r2SCAN meta-GGA run on CePt2Si (#63) finished: largest atomic moment = 0.91 μB, magnetisation = 0.00 T, size of the spin polarisation at Fermi level = 0.0 %, lead of parallel spins over the best other order = -6 meV per magnetic atom
r²SCAN+U run on Rb2CoI4 (#227) (remark: the magnetic order is undecided) finished: largest atomic moment = 2.63 μB, magnetisation = 0.00 T, lead of parallel spins over the best other order = 0.0 meV per magnetic atom